Simulation summary

Within rev-vdW-DF2, NH2 adsorbed on the Ru(0001) surface with 1.9 preadsorbed Cp ligands per nm² (1.59 nm² of surface per periodic cell) (remark: this method missed its lab check on clean surfaces; the clean surface's cell may differ in width) is found to have a change in adsorption energy from the clean surface (positive if weaker) of 0.12 eV.
Within rev-vdW-DF2, NH2NH* on PhEt-covered Mo(110) (1.7 PhEt nm⁻²) (1.75 nm² cell, PhEt: ethylbenzene) (remark: this method missed its lab check on clean surfaces; the search may have missed a lower arrangement of the layer; the clean surface's cell may differ in width) is found to have a change in adsorption energy from the clean surface (positive if weaker) of 0.24 eV.